## scandium aluminum nitride Sc5Al3N8 in P2/m, substitutional Hg impurity at the Al site (site 1 of 2), 1 in every 6 substituted
DD-RSH-CAM results
remark: doubtful
total spin magnetic moment of the cell: 0.500 μB
highest spin moment of any atom: 0.123 μB

## lithium scandium rhodium antimonide LiScRhSb in F-43m, neutral Rh-on-Li antisite, supercell size: 64 atoms
N12-SX results
total spin magnetic moment of the cell: 2 μB
highest spin moment of any atom: 0.928 μB

## BrHIY in R3m, neutral H monovacancy, supercell size: 28 atoms
r2SCAN+D3(BJ) results
total spin magnetic moment of the cell: 0.999 μB
highest spin moment of any atom: 0.168 μB

## MgIn2Se4 in P-42m, neutral Mg vacancy, 28-atom cell
PBEsol+SOC results
total spin magnetic moment of the cell: 1.986 μB
highest spin moment of any atom: 0.280 μB
largest absolute orbital contribution to an atom's magnetic moment: 0.008 μB

## In2AlN3 in R3, neutral Al vacancy (site 2 of 2), 24-atom cell
PBEsol+SOC results
remark: doubtful: the moment doesn't fit the electron count, so bands are partly filled on this k-mesh
total spin magnetic moment of the cell: 2.863 μB
highest spin moment of any atom: 0.496 μB
largest absolute orbital contribution to an atom's magnetic moment: 0.002 μB

## Ca2SnO4 in Pbam, Y substituting for Sn, 1 in 4
DFT (PBEsol) results
total spin magnetic moment of the cell: 1 μB
highest spin moment of any atom: 0.263 μB

## BrCs3H2 in P-3m1, neutral Cs monovacancy (next to 6 H), supercell size: 24 atoms
DFT (PBEsol) results
total spin magnetic moment of the cell: 0.971 μB
highest spin moment of any atom: 0.053 μB

## francium zinc telluride Fr2ZnTe2 in C2/c, neutral H interstitial, supercell size: 30 atoms
r2SCAN+D3(BJ)-ATM results
total spin magnetic moment of the cell: 1 μB
highest spin moment of any atom: 0.700 μB

## HfS3SeSn in P-1, substitutional N impurity at the S site (site 1 of 3), 1 in every 12 substituted
r2SCAN+D3(BJ) results
total spin magnetic moment of the cell: 1 μB
highest spin moment of any atom: 0.772 μB

## 1T-hafnium disulfide in P-3m1, substitutional Re impurity at the Hf site, 1 in every 9 substituted
rVV10 results
total spin magnetic moment of the cell: 3 μB
highest spin moment of any atom: 1.751 μB

## Al2B2CaO7 in R32, substitutional Zn impurity at the Al site, 1 in every 8 substituted
r2SCAN+D3(BJ)-ATM results
total spin magnetic moment of the cell: 1 μB
highest spin moment of any atom: 0.382 μB

## rubidium terbium sulfide RbTbS2 in R-3m, substitutional Cs impurity at the Rb site, 1 in every 7 substituted
DFT (PBEsol) results
total spin magnetic moment of the cell: 42 μB
highest spin moment of any atom: 5.864 μB

## scandium indium aluminum nitride Sc3InAl4N8 in Cm, neutral Al monovacancy (site 2 of 4), supercell size: 32 atoms
r2SCAN+rVV10 results
remark: doubtful: the moment doesn't fit the electron count, so bands are partly filled on this k-mesh
total spin magnetic moment of the cell: 2.75 μB
highest spin moment of any atom: 0.464 μB

## Mg3InAlO6 in R3m, N substituting for O (site 3 of 6), 1 in 18
r2SCAN meta-GGA results
total spin magnetic moment of the cell: 1 μB
highest spin moment of any atom: 0.551 μB

## Hf-Ta-Fe compound HfTaFe4 in F-43m, substitutional Al impurity at the Fe site, 1 in every 16 substituted
MS-B86bl results
remark: doubtful
total spin magnetic moment of the cell: 24 μB

## γ-yttrium disilicate, substitutional Ga impurity at the Si site, 1 in every 8 substituted
DFT (PBEsol) results
total spin magnetic moment of the cell: 1 μB
highest spin moment of any atom: 0.185 μB

## SrGa4O7 in C2/c, Hg substituting for Ga (site 1 of 2), 1 in 8
DFT (PBEsol) results
total spin magnetic moment of the cell: 1 μB
highest spin moment of any atom: 0.189 μB

## magnesium mercury selenide Mg3HgSe4 in Pmn21, substitutional Ag impurity at the Hg site, 1 in every 4 substituted
rSCAN results
total spin magnetic moment of the cell: 0.990 μB
highest spin moment of any atom: 0.168 μB

## triclinic hilgardite (B5Ca2ClH2O10) in P1, neutral H monovacancy (site 1 of 2), supercell size: 40 atoms
PBEsol+SOC results
total spin magnetic moment of the cell: 1 μB
highest spin moment of any atom: 0.454 μB
largest absolute orbital contribution to an atom's magnetic moment: 0.010 μB

## In2Ti2O7 in C2/m, P substituting for O (2-fold site), 1 in 21
DFT (PBEsol) results
total spin magnetic moment of the cell: 1 μB
highest spin moment of any atom: 0.324 μB

## In4Se3S in P3m1, Br substituting for Se (site 3 of 3), 8.33% Br
vdW-DF-C09 results
remark: doubtful: the moment doesn't fit the electron count, so bands are partly filled on this k-mesh
total spin magnetic moment of the cell: 0.555 μB
highest spin moment of any atom: 0.082 μB

## Fe2OSe2Sr in Pmmn, substitutional S impurity at the Se site, 1 in every 8 substituted
r2SCAN meta-GGA results
remark: not the ground state
total spin magnetic moment of the cell: 32 μB
highest spin moment of any atom: 3.366 μB

## potassium copper hafnium sulfide KCuHfS3 in Cmcm, neutral Cu monovacancy, supercell size: 36 atoms
DD-RSH-CAM results
remark: doubtful
total spin magnetic moment of the cell: 1 μB

## β′-molybdenum trioxide in P21/c, substitutional Ir impurity at the Mo site (site 1 of 2), 1 in every 8 substituted
BEEF-vdW results
remark: doubtful: the moment doesn't fit the electron count, so bands are partly filled on this k-mesh
total spin magnetic moment of the cell: 2.775 μB
highest spin moment of any atom: 1.145 μB